At the PBE level, As1 In1 N1 Sb1 in P3m1, no. 156 shows an average volume per atom of 23.4 Å³ per atom.